{"compound": "hexagonal Al2Rh(10-10) surface", "space_group": "P-62m, No. 189", "system": "12.3 Å thick film", "method": "optB88-vdW", "work function [eV]": 4.80}
{"compound": "tetragonal Mn2YGeSi(100) surface", "space_group": "I4mm, No. 107", "system": "7.7 Å thick film", "method": "DFT-r2SCAN", "remark": "doubtful: it includes the strain energy of another functional's geometry", "surface energy [J/m²]": 1.84}
{"compound": "tetragonal HfLa4As5(100) surface", "space_group": "I4, No. 79", "system": "18.8 Å thick film", "method": "DFT-HSE06", "work function [eV]": 3.18}
{"compound": "Ag4ZnCdAl2Te8", "space_group": "C2", "method": "rMS-RPBEl", "remark": "doubtful: it includes the strain energy of another functional's geometry", "energy of formation [eV per atom]": -0.27}
{"compound": "monoclinic NbAl2KO6", "space_group": "C2/c, No. 15", "method": "DFT-HSE06", "calculated smallest direct gap [eV]": 5.842}
{"compound": "FeGe2", "space_group": "I4/mcm", "system": "Cr substituting for Ge, 1 in 16", "method": "DFT-PBEsol", "density of states within about 0.4 eV of the Fermi level [states/eV per atom]": 0.600, "spin polarisation near the Fermi level [%]": -12.08, "largest spin moment on one atom [μB]": 2.354}
{"compound": "MnFe2ZnN", "space_group": "P4/mmm", "system": "neutral Fe-on-Zn antisite, 30-atom cell", "method": "vdW-DF2", "density of states within about 0.4 eV of the Fermi level [states/eV per atom]": 1.122, "spin polarisation near the Fermi level [%]": -20.68, "net spin moment of the cell [μB]": 34.23, "largest spin moment on one atom [μB]": 2.924}
{"compound": "orthorhombic SeS", "space_group": "P212121, No. 19", "system": "Cl at the Se position (site 2 of 2), 1 out of 16", "method": "DFT (LDA)", "remark": "doubtful: it includes the strain energy of another functional's geometry", "substitution energy [eV]": 0.19}
{"compound": "rhombohedral WTi4C4N", "space_group": "R-3m, No. 166", "system": "neutral antisite N on the C sublattice (next to 3 Ti and 3 W), simulation box of 40 atoms", "method": "SG4", "density of states within about 0.4 eV of the Fermi level [states/eV per atom]": 0.285}
{"compound": "orthorhombic Bi2S2Se(010) surface", "space_group": "Immm, No. 71", "system": "8.3 Å thick film", "method": "DFT (LDA)", "electron affinity [eV]": 4.91}
{"compound": "thortveitite-type Sc2Ge2O7", "system": "Co at the Ge position, 1 out of 8", "method": "r²SCAN+rVV10", "substitution energy [eV]": 3.41}
{"compound": "cubic CuCoIrSi", "space_group": "F-43m, No. 216", "system": "Au at the Cu position, 1 out of 8", "method": "optB88-vdW", "density of states within about 0.4 eV of the Fermi level [states/eV per atom]": 0.699}
{"compound": "monoclinic Sn2Sr6O", "space_group": "P21/c, No. 14", "system": "neutral O vacancy, simulation box of 36 atoms", "method": "HISS", "remark": "doubtful: the k-points may have missed a band edge, or a crossing of bands", "calculated widest gap near the Fermi level [eV]": 0.249, "calculated gap between filled and empty levels [eV]": 0.249}
{"compound": "VPdAu", "space_group": "I4mm", "system": "(110) surface, 13.6 Å film", "method": "DFT-PBEsol", "remark": "doubtful", "surface energy [J/m²]": 1.92}
{"compound": "hexagonal Pb3Zr5S", "space_group": "P63/mcm, No. 193", "system": "B at the S position, 1 out of 4", "method": "DFT-PBEsol", "density of states within about 0.4 eV of the Fermi level [states/eV per atom]": 0.541}
{"compound": "orthorhombic HgAg2GeS2Se2", "space_group": "Fmm2, No. 42", "method": "DFT-HSE06", "calculated widest gap near the Fermi level [eV]": 0.797, "calculated gap between filled and empty levels [eV]": 0.797}
{"compound": "AuInBi", "space_group": "P63mc", "method": "DFT (LDA)", "density of states within about 0.2 eV of the Fermi level [states/eV per atom]": 0.479}
{"compound": "Fe2Pd8Al", "space_group": "C2/m", "method": "DFT-r2SCAN", "net moment [μB per atom]": 0.75}
{"compound": "Cu3Si", "space_group": "P63/mmc", "system": "(0001) surface, 6.1 Å film", "method": "BEEF-vdW", "remark": "doubtful: it includes the strain energy of another functional's geometry", "surface energy [J/m²]": 1.06}
{"compound": "hexagonal AlPtHf", "space_group": "P-62m, No. 189", "method": "DFT-r2SCAN", "volume [Å³ per atom]": 17.3}
{"compound": "AlScO3 perovskite", "space_group": "Pnma, No. 62", "system": "Mo at the Al position, 1 out of 8", "method": "DFT-r2SCAN", "net spin moment of the cell [μB]": 3}
{"compound": "orthorhombic Sc2Te3(001) surface", "space_group": "Fddd, No. 70", "system": "12.2 Å thick film", "method": "PET-OMAD-S (machine-learned potential)", "surface energy [J/m²]": 0.39}
{"compound": "tetragonal AlInSrTe4", "space_group": "P4/nbm, No. 125", "method": "DFT-PBEsol", "bulk modulus [GPa]": 25}
{"compound": "tetragonal Al5CoIr4(110) surface", "space_group": "P4/mmm, No. 123", "system": "8.4 Å thick film", "method": "DFT-r2SCAN", "remark": "doubtful", "surface energy [J/m²]": 2.22}
{"compound": "ScPS4", "space_group": "P-1", "method": "rev-vdW-DF2", "energy of formation [eV per atom]": -1.06}
{"compound": "rhombohedral Al5InAs6", "space_group": "R3, No. 146", "system": "neutral As vacancy (site 1 of 4), simulation box of 24 atoms", "method": "DFT-r2SCAN", "largest spin moment on one atom [μB]": 0.084}
{"compound": "tetragonal AgYCa2(110) surface", "space_group": "P4mm, No. 99", "system": "12.9 Å thick film", "method": "DFT-PBEsol", "work function [eV]": 2.96}
{"compound": "tetragonal Au2Ba4O", "space_group": "I4/mmm, No. 139", "method": "TM", "remark": "doubtful: it includes the strain energy of another functional's geometry", "energy of formation [eV per atom]": -1.03}
{"compound": "Nb2V3Fe", "space_group": "P63/mmc", "system": "(10-10) surface, 12.9 Å film", "method": "DFT-r2SCAN", "mean distance to the nearest neighbour [Å]": 2.559, "distance between the film's outermost nuclei [Å]": 11.50, "shortest distance between two atoms [Å]": 2.353}
{"compound": "tetragonal Sn2Mg2Ba(100) surface", "space_group": "P4/nmm, No. 129", "system": "7.3 Å thick film", "method": "BEEF-vdW", "remark": "doubtful: it includes the strain energy of another functional's geometry", "surface energy [J/m²]": 0.69}
{"compound": "C40 VSi2", "space_group": "P6222", "system": "(11-20) surface, 5.3 Å film", "method": "r²SCAN+D3(BJ)", "surface energy [J/m²]": 2.78}
{"compound": "cubic TaTl3S4", "space_group": "I-43m, No. 217", "system": "Nb at the Ta position, 1 out of 4", "method": "DFT-PBEsol", "substitution energy [eV]": 0.11}